Computed values

V (100) contact to 1L-SnSe | r²SCAN+rVV10 (remark: the sheet didn't stay whole) | interfacial spacing: 1.355 Å
Au (001)/KCl (001) (rock salt structure) | r²SCAN+rVV10 | interfacial separation: 2.95 Å
CuZn(110) on LiCl(001) (rock salt structure) | r²SCAN+rVV10 | interfacial separation: 3.29 Å
Pb (111)/Li$_{3}$PO$_{4}$ (010) (lithiophosphate structure) | r²SCAN+rVV10 | interfacial separation: 3.02 Å
Tl (0001)/BaO-terminated BaZrO$_{3}$ (001) (cubic perovskite structure) | r²SCAN+rVV10 | interfacial separation: 3.01 Å
Sb (0001)/BN (110) (zinc blende structure) | r²SCAN+rVV10 | interfacial separation: 3.35 Å
Sb (0001)/PbO (001) (litharge structure) | r²SCAN+rVV10 | interfacial separation: 2.95 Å
Sb (0001)/MgO (001) (rock salt structure) | r²SCAN+rVV10 | interfacial separation: 3.26 Å
Pb(111) on YOF(0001) (rhombohedral oxyfluoride structure) | r²SCAN+rVV10 | interfacial separation: 3.00 Å
Pb (111)/Sr-terminated SrVO$_{3}$ (001) (cubic perovskite structure) | r²SCAN+rVV10 | interfacial separation: 3.38 Å
TaN (110) contact to 1L-SnSe | r²SCAN+rVV10 (remark: the sheet didn't stay whole) | interfacial spacing: 2.125 Å
Sn(100) on MgGa2O4(001) (spinel structure) | r²SCAN+rVV10 | interfacial separation: 3.25 Å
Pt$_{3}$Sn (111)/SiO$_{2}$ (0001) (quartz structure) | r²SCAN+rVV10 | interfacial separation: 3.21 Å
Al (001)/MgF$_{2}$ (100) (rutile structure) | r²SCAN+rVV10 | interfacial separation: 2.80 Å
NiAl(110) on KBr(001) (rock salt structure) | r²SCAN+rVV10 | interfacial separation: 3.42 Å
Sb(0001) on C(111) (diamond structure) | r²SCAN+rVV10 | interfacial separation: 3.27 Å
TiN(001) on PbO(001) (litharge structure) | r²SCAN+rVV10 | interfacial separation: 3.19 Å
La(111) on KCl(001) (rock salt structure) | r²SCAN+rVV10 | interfacial separation: 3.51 Å
Al (111)/KBr (110) (rock salt structure) | r²SCAN+rVV10 | interfacial separation: 3.15 Å
CuPd(110) on SiO2(111) (α-cristobalite structure) | r²SCAN+rVV10 | interfacial separation: 2.59 Å
monolayer GeSe on Pt(100) | r²SCAN+rVV10 (remark: the sheet didn't stay whole) | interfacial spacing: 1.875 Å
In(101) on BaO-ended BaTiO3(001) (cubic perovskite structure) | r²SCAN+rVV10 | interfacial separation: 3.17 Å
Os(0001) on BaO-ended BaTiO3(001) (cubic perovskite structure) | r²SCAN+rVV10 | interfacial separation: 3.51 Å
Ag (111)/LiCl (001) (rock salt structure) | r²SCAN+rVV10 | interfacial separation: 3.12 Å
Sb (0001)/KCl (110) (rock salt structure) | r²SCAN+rVV10 | interfacial separation: 3.22 Å
Cu (001)/K-terminated KMgF$_{3}$ (001) (cubic perovskite structure) | r²SCAN+rVV10 | interfacial separation: 2.94 Å
Bi (0001)/ZrN (001) (rock salt structure) | r²SCAN+rVV10 (remark: the work of adhesion missed its lab check) | interfacial separation: 2.89 Å
CuAu (101)/LiCl (001) (rock salt structure) | r²SCAN+rVV10 | interfacial separation: 2.99 Å
Au (111)/BaO-terminated BaTiO$_{3}$ (001) (cubic perovskite structure) | r²SCAN+rVV10 | interfacial separation: 3.30 Å
Cu (001)/Sr-terminated SrVO$_{3}$ (001) (cubic perovskite structure) | r²SCAN+rVV10 | interfacial separation: 3.00 Å
Pb (111)/Pb-terminated PbTiO$_{3}$ (100) (tetragonal perovskite structure) | r²SCAN+rVV10 | interfacial separation: 3.10 Å
In (101)/LaOBr (001) (matlockite structure) | r²SCAN+rVV10 | interfacial separation: 3.45 Å